First-principles data

Crystal, Case, Theory, Remark, "Infrared intensity I⊥ (per cell, field perpendicular to the surface plane) [km/mol]"
low-cristobalite SiO2(101) (single-silanol coverage: 4.9 nm⁻²), "band of the bend of OH bonded to Hf and Si (mixed with the O-C stretch of CH3 bonded to O; one mode per cell) at the reacting site after the step O-Hf(OMe)3* + H2S → O-Hf(OMe)2(SH)* + MeOH (earlier: Hf(OMe)4 monomer binds at O-H and loses OMe as MeOH), in-plane cell area of 1.6 nm²", PBEsol, not checked against measurements; the product may have lower forms, 93
clean (110) surface of molybdenum, "band of the symmetric stretch of H bonded to Mo and Si (mixed with the antisymmetric stretch of H bonded to Mo and Si; one mode per cell) at the reacting site before the step SiH2* → SiH* + H* (earlier: SiH4 dissociates at its bond to H, then the fragment gives H to the face), in-plane cell area of 1.1 nm²", PBEsol, not checked against measurements, 7.1
Si(001)-2×1 surface without adsorbates, "band of the rock of CH3 bonded to Si (mixed with the wag of SiH2 bonded to C and Ge; the lower in wavenumber of 2 such; one mode per cell) at the reacting site after the step SiH3CH3(g) → SiH2CH3* + H* (at neighbouring atoms of two dimers in one row (bare Si and bare Ge)), in-plane cell area of 2.4 nm²", r2SCAN+rVV10, not checked against measurements; the product may have lower forms, 97
Ru(0001) with a (2×2) O adlayer at quarter-monolayer coverage in hcp hollows, "band of the C-H stretch of CH bonded to two C and two Ru (one mode per cell) at the reacting site after the step RuCp2 → C10H9Ru* + H* (RuCp2 dissociates at a C-H bond of a ring), in-plane cell area of 1.0 nm²", rev-vdW-DF2, not checked against measurements; the product may have lower forms, 0.0